orthorhombic BiMoN3 (bismuth molybdenum nitride) in Ama2, +2% uniaxial strain along [100], other dimensions held
functional: hybrid DFT (HSE06)
calculated band gap E_g: 1.44 eV

tetragonal SnHgCuAgTe4 in I-4, +3% uniaxial strain along [100]
functional: optB88-vdW
calculated band gap E_g: 0.00 eV

ScAu4As2 in P42/mnm
functional: HSE12s
calculated band gap E_g: 0.00 eV

orthorhombic ordered La2GeS0.5Se0.5 in Imma, Imma order with 46% unlike pairs
functional: hybrid DFT (HSE06)
calculated band gap E_g: 0.00 eV

Ir7Ni3 in C2/m, +0.75% biaxial strain in the (001) plane
functional: BEEF-vdW
calculated band gap E_g: 0.00 eV

trigonal BeCaNH in P3m1
functional: hybrid DFT (HSE06)
calculated band gap E_g: 2.86 eV

tetragonal Cs2InF5 (cesium indium fluoride) in P4/mmm, -0.75% biaxial strain in the (001) plane
functional: RS-DDH
calculated band gap E_g: 9.79 eV

Zn2MgSi2O7 in P-421m
functional: DD-r²SCANH
calculated band gap E_g: 5.63 eV